Calculations on a (100)-cut slab of PtSnSe (thickness ≈ 9 Å, Ge substituted for the outermost Sn) with PBEsol yield a valence band maximum below the vacuum level of 4.82 eV. With HSEsol, we obtain for the (010) SrSbO2Cl surface in P2_1/m (8.3 Å thick film) a valence band maximum below the vacuum level of 6.12 eV. With PBEsol, we obtain for the (010) Sr2UCu2S5 surface in C2/m (7.8 Å thick film) a valence band maximum below the vacuum level of 3.83 eV. Calculations on the (010) Ag2GeSTe2 surface in Cmc2_1 (10.9 Å thick film) with r²SCAN yield a valence band maximum below the vacuum level of 5.30 eV. With HISS, we obtain for the (11-20) InGa4P5 surface in R3m (7.8 Å thick film) a valence band maximum below the vacuum level of 6.08 eV. With r²SCAN, we obtain for the (10-10) Cd5ZnTe6 surface in P31m (20.4 Å thick film) a valence band maximum below the vacuum level of 5.48 eV. Calculations on the (110) BaGaTaO5 surface in C2/c (10.7 Å thick film) with HSE06 yield a valence band maximum below the vacuum level of 6.30 eV. Calculations on a (100)-cut slab of Ba2Cu2O3 (thickness: approx. 13 Å, indexing: ordered cell, substitution: Pb for outermost Ba) with r²SCAN yield a valence band maximum below the vacuum level of 4.35 eV. Calculations on the (100) Cs2TlVSe4 surface in I-42m (12.7 Å thick film) with r²SCAN yield a valence band maximum below the vacuum level of 5.41 eV. With PBEsol, we obtain for the (001) surface of AlSiP3 in Pnma (9.1 Å film) a valence band maximum below the vacuum level of 5.15 eV. With vdW-DF2, we obtain for the (100) VAlO3 surface in P2_1/m (4.9 Å thick film) (remark: not the ground state) a valence band maximum below the vacuum level of 4.84 eV. With HSE06, we obtain for the (11-20) Ga2Al2NP3 surface in P3m1 (9.2 Å thick film) a valence band maximum below the vacuum level of 5.83 eV. With HSE06, we obtain for the (11-20) CsPbBiCl6 surface in P312 (14.6 Å thick film) a valence band maximum below the vacuum level of 7.59 eV. With r2SCAN+rVV10, we obtain for a free-standing 2D crystal of WTe2 in P-6m2 (thickness 1 layer) a valence band maximum below the vacuum level of 4.88 eV. Calculations on the (100) CsCaMnCl6 surface in C2 (13.8 Å thick film) with HSE12 yield a valence band maximum below the vacuum level of 8.20 eV. With HISS, we obtain for the (11-20) rhombohedral ScCuO2 surface (8.0 Å thick film) a valence band maximum below the vacuum level of 5.34 eV. Calculations on the (100) surface of BiSO in I4/mmm (3.9 Å film) with r2SCAN+D3(BJ)-ATM yield a valence band maximum below the vacuum level of 5.41 eV. Calculations on the (010) surface of KCl2 in C2/m (10.8 Å film) with HSE12 yield a valence band maximum below the vacuum level of 6.73 eV. Calculations on the (11-20) MgPbSnSe3 surface in P3m1 (6.2 Å thick film) with r²SCAN yield a valence band maximum below the vacuum level of 4.67 eV. Calculations on a (110)-cut slab of In2PSb (thickness ≈ 9 Å, N substituted for the outermost P) with HSE06 yield a valence band maximum below the vacuum level of 5.03 eV. Calculations on the (010) Mg2AgInSe4 surface in Cm (4.3 Å thick film) with r²SCAN yield a valence band maximum below the vacuum level of 5.99 eV. With r²SCAN, we obtain for the (010) Hg2ZnSeTe2 surface in Cm (6.6 Å thick film) a valence band maximum below the vacuum level of 5.39 eV. With PBEsol+D3, we obtain for a (11-20)-cut slab of CdInSbSe (thickness: approx. 9 Å, indexing: ordered cell) a valence band maximum below the vacuum level of 5.09 eV. With HSE06, we obtain for the (100) surface of Cs2IrCl4Br2 in I4/mmm (11.1 Å film) (remark: doubtful: the cells may be in different spin or electronic states, so their differences needn't come from the stated change) a valence band maximum below the vacuum level of 7.09 eV. Calculations on a neutral S antisite on the In site (next to 1 Ga and 3 Se) in a sheet of In3GaSe3S (simulation box of 32 atoms) with PBEsol (remark: doubtful) yield a valence band maximum below the vacuum level of 5.85 eV. Calculations on the (11-20) surface of Ga2Al2BAs5 in R3m (3.9 Å film) with WC yield a valence band maximum below the vacuum level of 5.28 eV. With r2SCAN+D4, we obtain for the (100) BaSrCdAs2 surface in Cmc2_1 (9.0 Å thick film) a valence band maximum below the vacuum level of 3.71 eV. Calculations on the (11-20) BaCeN2 surface in P6_3/mmc (3.6 Å thick film) with r²SCAN yield a valence band maximum below the vacuum level of 1.81 eV. With r²SCAN, we obtain for a neutral Te vacancy (site 2 of 2) in a sheet of In8Te2Se3S3 (simulation box of 32 atoms) (remark: doubtful) a valence band maximum below the vacuum level of 5.63 eV. With r²SCAN, we obtain for the (001) MgY2F8 surface in C2/m (4.3 Å thick film) a valence band maximum below the vacuum level of 9.78 eV. Calculations on the (111) Mg2RuH6 surface in Fm-3m (15.2 Å thick film) with SCAN yield a valence band maximum below the vacuum level of 5.58 eV. With LDA, we obtain for the (11-20) Rb4SeTe surface in R-3m (11.6 Å thick film) a valence band maximum below the vacuum level of 3.53 eV.